{"compound": "orthorhombic RbCuUSe3", "space_group": "Cmcm", "method": "r2SCAN+rVV10", "U spin moment magnitude (with SOC) [Bohr magnetons]": 1.88, "net spin moment μ_S from a spin-orbit calculation [μB per formula unit]": 1.90}
{"compound": "Cs2ReF6", "space_group": "P-3m1", "method": "r²SCAN", "Re spin moment magnitude (with SOC) [Bohr magnetons]": 1.45}
{"compound": "orthorhombic Ce4AmO9", "space_group": "Imm2", "method": "r2SCAN+U", "Am spin moment magnitude (with SOC) [Bohr magnetons]": 5.09, "net spin moment μ_S from a spin-orbit calculation [μB per formula unit]": 6.78}
{"compound": "orthorhombic Ti2MnIr2AuGa2", "space_group": "Pmm2", "method": "r²SCAN", "Mn spin moment magnitude (with SOC) [Bohr magnetons]": 3.15}
{"compound": "tetragonal WFePd14", "space_group": "P4/mmm", "method": "r²SCAN", "Fe spin moment magnitude (with SOC) [Bohr magnetons]": 3.58, "net spin moment μ_S from a spin-orbit calculation [μB per formula unit]": 4.39}
{"compound": "BiMnS2Br", "space_group": "C2/m", "method": "r²SCAN", "Mn spin moment magnitude (with SOC) [Bohr magnetons]": 4.35}
{"compound": "monoclinic Li2CaUTe4", "space_group": "P2/m", "method": "r2SCAN+rVV10", "U spin moment magnitude (with SOC) [Bohr magnetons]": 2.06}
{"compound": "cubic TiWMoCr", "space_group": "F-43m", "method": "r²SCAN", "Cr spin moment magnitude (with SOC) [Bohr magnetons]": 1.76}